compound & space group & case & method & calculated Eg [eV] \\
\hline
tetragonal B2AsN & P-4m2 & under an applied pressure of 2 GPa & B3PW91 & 1.22 \\
tetragonal Hf2CrIn & P4/mmm & uniaxially strained by +0.8% along [100] & OFR2 & 0.00 \\
tetragonal ScSbTe & P4/nmm & with the lattice vectors of ScSbSe & DFT (PBEsol) & 0.00 \\
Al5P3As2 & C2 & on the lattice of Ga5P3As2 & DFT-LDA & 1.41 \\